Calculated properties

According to PET-OMat-S (machine-learned potential), triclinic Ir4Pt4Cu5Ni in P1 has an average volume per atom of 13.8 Å^3/atom.